Density, by material and method

Ag3P11 (Cm)
- calculated, DFT-r2SCAN: 3.84 g/cm³
- calculated, DFT-PBE: 3.77 g/cm³
- calculated, DFT-HSE06: 3.811 g/cm³
- measured: 3.88 g/cm³ (monoclinic, X-ray density, X-ray diffraction)

Pb3P2S8 (P213)
- calculated, r2SCAN+rVV10: 4.78 g/cm³
- measured: 4.788 g/cm³ (cubic, X-ray density)

VI2 (P-3m1)
- calculated, PBE+D3(BJ): 5.497 g/cm³
- calculated, PBE+D3: 5.6 g/cm³
- measured: 5.26 g/cm³

Ag9In4 (P-43m)
- calculated, DFT-r2SCAN: 9.71 g/cm³
- measured: 9.9 g/cm³ (Al4Cu9 type)